At the PBEsol on r2SCAN geometries level, Pd(i) migration in W (tungsten) in Pm-3n, cubic (remark: not checked against measurements; activation energies built on it missed their lab check) shows a migration energy for three-dimensional diffusion of 0.41 eV. According to HISS, an N vacancy near the interface of SiO2 deposited on the polar faces of GaN (5.9 Å deep in GaN, interface 2, N-face (000-1) GaN/SiO2) (remark: one site in one model; a metastable level in HSE06; the same calculation in HSE06 missed its lab check) has a +2/+1 trap level above the GaN valence band edge of 0.76 eV. According to DFT (r2SCAN), Ag segregant at the Ta-terminated Rh(111)/WC-type TaN(0001) coincidence interface (substituting on the most open Rh site, one solute atom per 1.00 nm², matched at 16:13 surface cells, rotated by 13.9°, TaN strained by 1.5% and 1.5%) (remark: not checked against measurements; an idealized interface, with no sites tried inside the TaN) has an impurity segregation energy with respect to the substitutional position in bulk Rh (negative = attractive) of 0.12 eV. At the HSE06-D3(BJ)//r2SCAN+rVV10 level, the reaction O-Co(C5H5)* + H2S → O-Co(SH)* + CpH (co-reactant's ligand exchange; following O-H* + CoCp2 → O-Co(C5H5)* + CpH; the grafted Co is bonded to one O and one OH of the surface) on α-cristobalite SiO2(101) with 4.9 single silanols per nm² (1.63 nm² cell) (remark: not checked against measurements; the reference surface isn't in its lowest form) shows a desorption energy of the gas-phase product of 0.35 eV. According to LC-ωPBE-D3(BJ)/SMD//B3LYP-D4, Si–Si bond cleavage in the silicon cluster model SiH(OH)2-SiH3 by HF and H3O⁺ in aqueous solution (associative reaction path, 1 M etchant as a preformed complex, 3 added explicit waters) (remark: this method missed its lab check; in ωB97M-V/SMD it lies below a neighboring minimum, so is no barrier from that side) has a Gibbs free energy of TS3 (3 H transfers) relative to the separated reactants at 25 °C of 88.3 kJ mol⁻¹. According to HSE06-D3(BJ) on r2SCAN+rVV10 geometries, one Cl2 molecule on free-standing monolayer h-BN with a pyrene-shaped 16-atom pore (four fused rings) whose 10 edge atoms are each terminated by one H (the relaxed defect's two sides differ, and one is called the upper, in its physisorption well on the way in from above) (remark: the molecule can also react with the sheet) has a calculated Γ–Γ electronic gap with 122 membrane atoms per supercell of 2.71 eV. At the DFT (r2SCAN) level, S diffusion along the Σ13 (431)[-111] symmetric tilt grain boundary in fcc Cu (remark: this method missed its lab check) shows an E_segr vs the solute in its ground-state site in bulk Cu (<0 = bound) of -1.09 eV. At the transition-state theory with Eckart tunneling on PBE0-D3(BJ)//ωB97X-D3(BJ) level, the gas-phase protolysis Pt(CH3)2(cod) + HBr → Pt(CH3)(cod)Br + CH4 (cod: 1,5-cyclooctadiene) (remark: the same calculation in ωB97M-V missed its lab check on rates) shows a log₁₀[k_∞(100 °C)/(cm³ molec⁻¹ s⁻¹)] of -16.0, a log₁₀[k_∞(200 °C)/(cm³ molec⁻¹ s⁻¹)] of -15.6, a log₁₀[k_∞(300 °C)/(cm³ molec⁻¹ s⁻¹)] of -15.3 and a log₁₀[k_∞(400 °C)/(cm³ molec⁻¹ s⁻¹)] of -15.1. At the RPBE//r2SCAN+rVV10 level, the removal of one surface atom as IrF(g) on (2×2)-O/Ir(111) (¼ ML, fcc hollow) after adsorption of 7.9 F per nm² (cell area 1.02 nm²) (remark: not checked against measurements; a rebuilt layer, which a real surface needn't reach; an upper bound) shows a removal energy of the most easily removed site found, with surface species providing any ligands of 5.65 eV. According to DFT (r2SCAN), an unsupported 1.18-nm-thick nanosheet with (111) faces, made of Mo (molybdenum) in Im-3m, cubic (thickness: 13 atomic layers, adsorbate: N (ordered, top side only), coverage: 5.8 atoms/nm²) (remark: not checked against measurements) has an adsorption energy per N atom relative to ½ N2 (negative = bound, no ZPE) of -1.64 eV. According to rev-vdW-DF2, adsorbed AlH(Me-amd) on the mixed Al/Ru-terminated RuAl(110) surface (Me-amd: N,N'-dimethylacetamidinate) (remark: this method missed its lab check) has a formation energy relative to Al(s), CH4(g), NH3(g) and H2(g) of 0.89 eV. At the hybrid DFT (HSE06) level, the lanthanum-vacancy pair (LaZr–VO) in HfZrO4 (HZO) in Pc, monoclinic (at an O site coordinated by 1 Hf and 2 Zr (mean distance 2.11 Å), magnetic moment 1 μB in charge state +2 and 0 μB in charge state +1) (remark: the host also self-traps holes; such barriers missed their lab check, and real ones can be far lower) shows a classical h⁺ capture barrier (CCD curve crossing, q_initial = +1) of 0.11 eV. According to r2SCAN+rVV10, a stepped Rh(100) surface with a single Zn adatom at a close-packed step (remark: the program warned about an electronic state; the slab's magnetism may be an artefact) has a relative energy of the lower-edge step site (terrace = 0) of -0.328 eV. According to DFT (PBEsol), perovskite BaTiO3 with 1 K for Ba and 1 Nb for Ti in 8 formula units (one quasi-random cell, stress-free, space group Cm, pseudocubic axes a ≤ b ≤ c, single domain at 0 K and fixed strain) (remark: the same calculation in r2SCAN+rVV10 missed its lab check; the cell is polar, so this may be a frozen ferroelectric's response) has a mean static dielectric constant ε_0 of 64.0, a static κ along the a axis of 68.2, a static relative permittivity along the b axis of 68.2 and a static ε_r along c of 55.6. At the rev-vdW-DF2 level, the band of the symmetric Ge-H stretch of GeH3 bonded to Sn (one mode per cell) at the reacting site after the step Ge2H6(g) → GeH3* + GeH3* (at the two atoms of one dimer (bare Si and bare Sn)) on otherwise H-terminated Si(001)-2×1 (simulation cell of 2.4 nm²) (remark: the product may have lower forms) shows a mean internuclear distance r of the bonds taking part in the stretch of 1.541 Å. According to r2SCAN+rVV10, a shorted MFM stack of RuAl(110)/o-Hf0.5Zr0.5O2(001) (Pca21)/RuAl(110) (8 cation planes thick, ordered alloy, CsCl-type RuAl strained to fit the film, abrupt single-domain model, polarization counted from cubic fluorite, with 1 O removed for each outermost cation at its top interface, polarized toward the top interface) (remark: not checked against measurements; includes any change in the interface's reconstruction) has a formation energy of the O-deficient interface from the stoichiometric one, referenced to O2 at 0 K without correction of 4.30 eV per O removed. At the r2SCAN with semicore states level, an In atom (bonded to 5 O at 2.14 to 2.26 Å) in a-InGaZnO (In:Ga:Zn = 2:1:3) (quenched, defect-free, sample ID 4) (remark: such values missed their lab check, which had only other elements; a learned potential made the glass) shows a ¹¹⁵In quadrupolar coupling constant C_Q of -276 MHz. At the harmonic transition-state theory on RPBE//rev-vdW-DF2 level, the surface step Ni(CO)4(ads) → Ni(CO)3(ads) + CO(ads) on Al/Ni-terminated NiAl(110) with a preadsorbed CH3 coverage of 5.3 nm⁻² (A = 0.94 nm²) (remark: may be too fast, as any rise to the separated fragments isn't counted; the reactant is unbound in this method, so this means little) shows a log₁₀ of the forward rate constant k_f (s⁻¹) at 200 °C of 9.2, a log₁₀ of the forward rate constant k_f (s⁻¹) at 300 °C of 9.7 and a log₁₀ of the forward rate constant k_f (s⁻¹) at 400 °C of 10.1. According to DD-r2SCAN, the tantalum-nitrogen pair (Ta(Hf)–N(i)) in m-hafnia (most stable geometry for each charge state) (remark: the pair may not be bound; not checked against measurements) has a lowest principal value of the elastic dipole tensor for q = +2, E_F = E_VBM (positive = expansive) of -9.1 eV, a middle eigenvalue of the elastic dipole tensor, charge state +2, E_F at the valence band maximum (positive for lattice expansion) of 2.2 eV and a largest principal value of the elastic dipole tensor in charge state +2 with the Fermi level at the VBM (positive for lattice expansion) of 4.8 eV. At the HSE06-D3(BJ)//r2SCAN+rVV10 level, the reaction OH* + H* → O* + H2(g) (elimination from an adsorbed fragment; the group's H leaves with the other site's H) at two bonded surface atoms (In-OH and N-H) on otherwise clean InN(10-10) (1.61 nm² cell) (remark: not checked against measurements; a spin crossing wasn't calculated; its electronic state is in doubt; the path's product lies well above the lowest; the surface rearranged as it relaxed) shows a reverse barrier height with respect to the products in their adsorbed state of 0.32 eV. At the PBEsol + harmonic transition-state theory on rescaled r2SCAN geometries and vibrations level, F migration by the interstitial mechanism in CoSi2 in Fm-3m (under 1 bar each of HF and H2, as if the solution stayed dilute and no compound formed) (remark: not checked against measurements; reaching this path from the most stable site may cost more) shows a common logarithm of the permeability coefficient in atoms per metre per second at 100 °C of -30.3, a common logarithm of the permeability coefficient in atoms per metre per second at 400 °C of -8.7 and a common logarithm of the permeability coefficient in atoms per metre per second at 800 °C of 1.5. According to r2SCAN on HSE06 geometries, the tellurium-vacancy pair (TeP–VGa) in GaP (gallium(III) phosphide) (charge -1, spin 1/2, about Cs symmetry, nucleus: Ga with 4 P at 2.35 to 2.38 Å, 2.35 Å from the atom with the most spin, mean of 2 alike) has a net unpaired spin inside the atomic Voronoi polyhedron of 0.007 electrons. According to hybrid DFT (HSE06), interstitial Ag in C in Fd-3m (remark: a lower state may be missing; not converged with the cell's size; this method missed its lab check on levels) has an emission linewidth at 300 K for hole capture by the -1 charge state of 0.30 eV. At the r2SCAN+rVV10 level, a regular Si-O bond near the interface of monoclinic HfO2(001) on amorphous SiO2 (0.6 Å into the amorphous SiO2 from interface 1, total charge 0, reaction: Si-O + NH3 → Si-NH2 + H-O) (remark: one path at one site in one model; the bonds that change differ from those named; more than one step, with one saddle converged; not checked against measurements) shows a ΔE_TS vs. neutral site + NH3(g) of 1.10 eV. At the r2SCAN+rVV10 level, the reaction Sb(CH3)3(g) → Sb(CH3)2* + CH3* (dissociative adsorption; Sb(CH3)2 goes to the P atom and CH3 to the In atom) at two bonded surface atoms (bare In and bare P) on bare InP(111)A-(2×2) (surface supercell of 1.80 nm²) (remark: not checked against measurements) shows a reactant adsorption energy (negative if bound) of -0.75 eV, an E_rxn (product vs. separated reactants) of -0.11 eV and a best-site reaction energy, separated reactants to product (best of the sites found) of -0.72 eV. According to PBE0-D3(BJ)/SMD//B3LYP-D4, strained SiO2 cluster model Si(OH)2O(SiH2O) (ring), Si-O bond of Si(OH)2-O, aqueous cleavage by HF with HCl (associative reaction path, 1 M etchant as a preformed complex, 3 added explicit waters) (remark: this method missed its lab check; a structure keeps a stray imaginary mode) has a Gibbs free energy of the intermediate (adduct) relative to the separated reactants at 25 °C of -19.2 kJ mol⁻¹. According to HSE06 on r2SCAN geometries, an O atom (bonded to 1 Ga and 2 Zn; 3.72 Å from the defect) at interstitial H (charge -1; as a hydroxyl; nearest metals Zn at 2.4 Å, Zn at 2.4 Å, Zn at 2.7 Å, Zn at 2.9 Å and Ga at 3.3 Å) in amorphous gallium-zinc oxide (1:2 Ga:Zn) (remark: such values missed their lab check; a learned potential made the glass; metals trap two of the electrons, and in HSE06 such forms are almost never as stable as charge +1; includes a lasting rearrangement of the glass) has a C_Q (e²qQ/h) of ¹⁷O of 4.59 MHz. At the HSE06 on r2SCAN geometries level, an H atom (of a hydroxyl; nearest O at 0.999 and 1.57 Å; its O has In at 2.06 Å (which has 6 O), In at 2.12 Å (6 O)) at interstitial H (charge -1; as a hydroxyl; nearest metals Zn at 2.6 Å, In at 2.6 Å, In at 2.9 Å, In at 2.9 Å and In at 3.0 Å) in a-InGaZnO (In:Ga:Zn = 2:1:2) (remark: such values missed their lab check, which had only other elements; a learned potential made the glass; it may ionize in a larger cell; metals trap two of the electrons, and in HSE06 such forms are almost never as stable as charge +1) shows a ²H C_Q of 0.193 MHz and a quadrupole asymmetry parameter η of 0.07. At the DD-PBE0 on HSE06 geometries level, the hafnium-oxygen pair (Hf(Al)–O(i)) in corundum (aluminum oxide) (charge +2, spin 1/2, about C1 symmetry, nucleus: O with 3 Al at 1.86 to 2.01 Å and 1 Hf at 1.99 Å, 2.37 Å from the atom with the most spin) shows an isotropic ¹⁷O hyperfine constant A_iso of -3.75 MHz, a uniaxial hyperfine constant b of the oxygen-17 nucleus (A∥ = a + 2b) of -5.10 MHz, an electric quadrupole interaction constant eQV_zz/h of O-17 of 2.42 MHz and a net unpaired spin inside the atomic Voronoi polyhedron of 0.025 electrons. According to DFT (r2SCAN), an O atom (bonded to 1 In and 2 Ga; to 2 In and 2 Ga without the defect; 3.29 Å from the defect) at interstitial H (charge -1; as a hydroxyl; nearest metals Ga at 2.3 Å, Ga at 2.7 Å, Ga at 2.7 Å, Ga at 2.7 Å and In at 2.8 Å) in amorphous indium-gallium oxide (1:5 In:Ga) (remark: such values missed their lab check; a learned potential made the glass; metals trap two of the electrons, and in HSE06 such forms are almost never as stable as charge +1; includes a lasting rearrangement of the glass) has a C_Q (e²qQ/h) of ¹⁷O of 2.78 MHz and a quadrupole asymmetry parameter η of 0.58. According to r2SCAN+rVV10, the band of the antisymmetric C-H stretch of CH3 bonded to three Ru (one mode per cell) at the reacting site after the step AlMe3 → AlMe2* + Me* on Ru(0001), with a quarter layer of O in hcp hollows (2×2) (1.0 nm² cell) (remark: not checked against measurements; the product may have lower forms) has an infrared band strength per cell for out-of-plane polarisation of 0.0 km/mol. At the PBEsol on r2SCAN geometries level, zirconium replacing tantalum (ZrTa) in Ta4N3 in I4/mmm, tetragonal (ordered-vacancy NaCl-type structure, most stable of the symmetry-inequivalent sites) (remark: not checked against measurements) shows a dissolution energy of Zr with elemental bulk Zr and Ta as reference states of -1.28 eV.